First-principles data

[RPBE//rev-vdW-DF2] dissociation of adsorbed C2H5 to adsorbed C2H4 and H on Sc/Si-terminated ScSi(010) (unit cell with c < a < b): intrinsic activation energy of the surface step, from the adsorbed reactant = 0.80 eV
[r2SCAN+rVV10] one adsorbed Cu atom at a B-type step (triangular microfacet) of Cu(111) with an alternating Cu–Ru step edge (remark: this method missed its lab check on metal adatoms; the added element's arrangement is assumed): adsorption energy at the step foot, relative to the free atom (negative = bound) = -3.971 eV
[r2SCAN with HSE06 band edges] baddeleyite-type HfO2, Cr interstitial defect (remark: a lower state may be missing; less sure for a partly filled d or f shell; an unsure finite-size correction; the host's gap may be too narrow): trap level Et − Ev (4+/3+) = 0.85 eV, trap depth Ec − Et (4+/3+) = 4.84 eV, trap level Et − Ev (3+/2+) = 2.16 eV, trap depth Ec − Et (3+/2+) = 3.52 eV
[rev-vdW-DF2//r2SCAN+rVV10] LiF(100), reaction Li* + F* + HCl(g) → Li vacancy + LiCl(g) + HF(g) at a top Li atom (originally bonded to 5 F), periodic surface cell, 1.18 nm² in area (remark: r2SCAN+rVV10 missed its lab check on which materials etch): overall reaction energy per atom removed = 3.51 eV